Calculated properties

adsorbate-free TiN(100), reaction SiHCl3 → SiHCl2* + Cl* (dissociative adsorption), lateral cell area of 1.16 nm² by transition-state theory on rev-vdW-DF2//r2SCAN+rVV10 (remark: r2SCAN+rVV10 missed its lab check on barriers) → log10 k_ads→TS (k in s⁻¹) at 100 °C 8.3, log10 k_ads→TS (k in s⁻¹) at 200 °C 9.3, log10 k_ads→TS (k in s⁻¹) at 300 °C 10.0, log10 k_ads→TS (k in s⁻¹) at 400 °C 10.5
amorphous oxide of In and Ga in the atomic ratio 1:2, In atom (bonded to 5 O; to 6 O without the defect; 3.47 Å from the defect) at interstitial H (charge -1; as a hydroxyl; nearest metals Ga at 2.3 Å, Ga at 2.5 Å, Ga at 2.5 Å, Ga at 2.6 Å and In at 3.0 Å) by LAK on r2SCAN geometries (remark: such values missed their lab check, which had only other elements; a learned potential made the glass; metals trap two of the electrons, and in HSE06 such forms are almost never as stable as charge +1; includes a lasting rearrangement of the glass) → ¹¹⁵In nuclear quadrupole coupling constant (C_Q) -117 MHz
wurtzite-type ZnO containing Sc at 12.5% of cation sites and charge-balancing cation vacancies at 6.25% of cation sites, 0 GPa, Zn39Sc6O48 quasirandom supercell, single configuration by r2SCAN+rVV10 (remark: this method missed its lab check) → optical dielectric constant normal to the c-axis 4.05, ion-clamped dielectric constant parallel to c 4.10
monoclinic zirconium(IV) oxide (space group P2_1/c), substitutional Cl impurity at the O site complexed with a substitutional Hf impurity at the Zr site, charge 0, spin 1/2, on the O site with 3 Zr at a mean 2.09 Å, about C1 symmetry, nucleus: Zr with 7 O at 2.06 to 2.30 Å, 3.3 Å from the atom with the most spin by DD-PBE0 on HSE06 geometries → net unpaired spin inside the atomic Voronoi polyhedron 0.021 electrons